crystal	symmetry	system	theory	remark	result
HoPO4	I41/amd	-	HSE	4f moments left out	net magnetic moment μ 0.00 Bohr magnetons per atom
Mg$_3$HgO$_4$	Pm$\bar{3}$m	-	HSE	-	theoretical energy band gap 0.16 eV
SrTa$_4$O$_{11}$	P6$_3$22	-	HSE	-	theoretical minimum direct energy gap 5.21 eV; theoretical E$_{gap}$ with SO coupling 4.88 eV
HfZrC2	R-3m	(10-14) surface	r²SCAN	on (10−14), N next to Hf, H to C and Hf	dissociation barrier of adsorbed NH$_3$ (r2SCAN) 0.86 eV; activation barrier E$_a$ for dissociative adsorption of NH$_3$(g) calculated with the r2SCAN functional 0.02 eV; r2SCAN transition-state energy for NH$_3$ dissociation 0.021 eV